Simulation summary

* P [C2/m]: r2SCAN+rVV10 shifted to the HSE06 gap n(589 nm) at 32° from c 2.60, principal refractive index at 589 nm (32° from a) 2.62, refractive index along the b axis at 589 nm 2.67 [lab value: P (tetragonal red (red P-IV)): refractive index 2.72 (single crystal, in the basal plane)]
* InRhRu2Sc4 [R-3m]: DFT-r2SCAN volume per atom 17.7 Å^3/atom
* PbBaNa2Br6 [R3]: r2SCAN+rVV10 density of states effective mass for electrons 1.2 m_e, effective density of states in the conduction band at 300 K 3.4e+19 cm⁻³, gap to the next-higher conduction band 0.44 eV, m_h 3.2 m_e, hole density-of-states effective mass 7.0 m_e, effective density of states in the valence band at 300 K 4.7e+20 cm⁻³
* KNp2I6 [P-31m]: r2SCAN+rVV10 net magnetic moment μ 1.00 μB/atom